DFT results

formula & symmetry & system & method & remark & result \\
\hline
Ni$_2$Si(102) & Pnma & outer planes as cut: Ni/Ni/Ni2/Ni2 at depths of 0.0/0.5/0.9/1.2 Å, axes: 5.0 × 3.7 × 7.0 Å & rev-vdW-DF2 & not checked against measurements & γ$_{surf}$ (at mid-range chemical potentials) 3.1 J/m²; γ$_{surf}$ (Si-poor limit) 2.8 J/m²; γ$_{surf}$ (Si-rich limit) 3.4 J/m² \\
NiSi & Pnma & (001) surface, outer planes as cut: Ni/Si/Si/Ni at depths of 0.0/0.6/1.5/2.1 Å, axes: 5.2 × 3.4 × 5.6 Å & r2SCAN+rVV10//rev-vdW-DF2 & not checked against measurements & γ$_{surf}$ 2.8 J/m² \\
free-standing ($\bar{1}$11) slab of monoclinic (P21/c) HfO$_2$ with 5 cation layers & - & double-sided HF adsorption, 4 per side per 44 Å² cell & r2SCAN+rVV10 & not checked against measurements & γ$_{surf}$ (mean of both faces, relative to the crystal and free HF at 0 K) -1.1 J/m²; relative energy (references: bulk monoclinic P21/c and free HF, 0 K) -287.9 meV per cation; ΔE$_{ads}$ per HF vs. the bare slab (exothermic if negative) -1.742 eV \\
substrate-free ZrO$_2$ film 8 cation layers thick, cut parallel to the (100) plane of the cubic Fm-3m crystal & - & pristine surface, fixed symmetry & LDA on r2SCAN+rVV10 geometries & not checked against measurements; keeps its phase only while its symmetry is held & γ$_{surf}$ (mean of both faces) 2.5 J/m²; relative energy ΔE referenced to monoclinic P21/c bulk 600.3 meV per cation; absolute electrostatic potential energy difference between the vacuum regions on either side of the slab 0.00 eV \\
self-standing CeO$_2$(110) film of 8 cationic layers derived from the bulk Fm-3m fluorite structure & - & NH substituted for O on both faces, 2 per face per 42 Å² cell & PBEsol on r2SCAN+rVV10 geometries & not checked against measurements & γ$_{surf}$ (mean of both faces, relative to the crystal and free NH3 and H2O at 0 K) 2.1 J/m²; energy relative to the bulk cubic (fluorite, Fm-3m) phase and free NH3 and H2O at 0 K 681.7 meV per cation; total-energy change per substitution of NH for O on the bare film, with uptake of NH$_3$ and release of H$_2$O (negative when energetically favoured) 1.227 eV \\
free-standing (0001) film of 4 cation layers cut from layered hexagonal (P63/mmc) AlN & - & indexing cell: 3.3 × 3.3 × 4.1 Å, adsorbates: none & r2SCAN on r2SCAN+rVV10 geometries & not checked against measurements & γ$_{surf}$ (mean of both faces) 1.0 J/m²; energy referenced to the bulk hexagonal wurtzite (P63mc) crystal 503.2 meV per cation; energy of the crystal that it was cut from relative to the bulk wurtzite (P63mc) phase 221.8 meV per cation; absolute electrostatic potential energy difference between the vacuum regions on either side of the slab 0.00 eV \\
T-phase (P42/nmc) Hf$_{0.5}$Zr$_{0.5}$O$_2$ (101) film with 5 layers of metal ions and vacuum on both sides & - & 1 HCl adsorbed on each side of the slab per 45 Å² cell, Hf and Zr on alternating planes, indexed to a 3.6 × 3.6 × 5.2 Å bulk cell & one-shot HSE06 on r2SCAN+rVV10 orbitals and geometries & not checked against measurements & γ$_{surf}$ (mean of both faces, relative to the crystal and free HCl at 0 K) 0.5 J/m²; relative energy (references: bulk monoclinic P21/c and free HCl, 0 K) 264.3 meV per cation; energy of the uncleaved crystal above the bulk monoclinic phase (space group P21/c) 125.9 meV per cation; ΔE$_{ads}$ per HCl vs. the bare slab (exothermic if negative) -1.936 eV \\
CuAl$_2$(211) & I4/mcm & outer planes as cut: Cu/Cu/Al/Al at depths of 0.0/1.2/1.4/1.7 Å, axes: 6.0 × 6.0 × 4.9 Å & RPBE//rev-vdW-DF2 & not checked against measurements & γ$_{surf}$ (at mid-range chemical potentials) 1.3 J/m² \\
NiSi2 & - & (021) surface, fluorite structure, unreconstructed, terrace ending in a whole Si-Ni-Si layer, vicinal to (111), lowest-energy edge termination in PBEsol at midway chemical potentials, whose least coordinated atom is Si with 6 neighbours, with 1 more Si atom per period than the crystal and its terraces would have & DFT (PBEsol) & not checked against measurements & γ$_{surf}$ (chemical potentials midway between the pure elements' limits) 1.5 J/m² \\
Mo$_3$Si(211) & Pm$\bar{3}$n & outer planes as cut: Mo2/Mo2Si2/Mo2/Mo2 at depths of 0.0/0.5/1.0/2.0 Å & r2SCAN+rVV10//rev-vdW-DF2 & not checked against measurements & γ$_{surf}$ 3.2 J/m² \\
C2/m β-Ga$_2$O$_3$ as a free-standing (010) film of 10 cation layers & - & (a, b, c) = (12.2, 3.0, 5.8) Å for indexing, 2:1 F-for-O exchange on both faces, 3 O replaced per face per 69 Å² cell & r2SCAN on r2SCAN+rVV10 geometries & not checked against measurements & γ$_{surf}$ (mean of both faces, relative to the crystal and free HF and H2O at 0 K) 0.2 J/m²; energy relative to the bulk β (C2/m) phase and free HF and H2O at 0 K 38.9 meV per cation; E$_{sub}$ per substitution of 2 F for one O on the pristine slab, using HF and producing H$_2$O (negative when energetically favoured) -1.938 eV; absolute electrostatic potential energy difference between the vacuum regions on either side of the slab 0.00 eV \\
free-standing α-Al$_2$O$_3$(01$\bar{1}$2) slab (corundum, R$\bar{3}$c) with 8 cation layers & - & indexing cell: 4.8 × 4.8 × 13.0 Å, adsorbates: none & r2SCAN+rVV10 & not checked against measurements & γ$_{surf}$ (mean of both faces) 2.2 J/m²; energy relative to the bulk α (corundum, R-3c) phase 414.9 meV per cation; absolute electrostatic potential energy difference between the vacuum regions on either side of the slab 0.00 eV \\
RhSi & Pnma & (201) surface, outer planes as cut: RhSi/Rh/Si/Si at depths of 0.0/0.3/0.6/1.0 Å, axes: 5.6 × 3.1 × 6.4 Å & optB88-vdW//rev-vdW-DF2 & not checked against measurements & γ$_{surf}$ 2.3 J/m² \\
self-supporting (101)-cut sheet of tetragonal anatase (I41/amd) TiO$_2$ made up of 2 layers of cations & - & bare surfaces & PBEsol on r2SCAN+rVV10 geometries & not checked against measurements & γ$_{surf}$ (mean of both faces) 0.5 J/m²; absolute electrostatic potential energy difference between the vacuum regions on either side of the slab 0.00 eV \\
unsupported (101) slab of rutile GeO$_2$ (space group P42/mnm) containing 4 cation layers & - & bare surfaces & r2SCAN on r2SCAN+rVV10 geometries & not checked against measurements & γ$_{surf}$ (mean of both faces) 1.8 J/m²; excess energy over the rutile-type (P42/mnm) bulk crystal 645.8 meV per cation; absolute electrostatic potential energy difference between the vacuum regions on either side of the slab 0.00 eV \\
WSi$_2$ & - & (3 2 -3) surface, C11b structure, unreconstructed, vicinal to (110) & r2SCAN+rVV10 on rescaled PBEsol geometries & not checked against measurements & γ$_{surf}$ 2.9 J/m² \\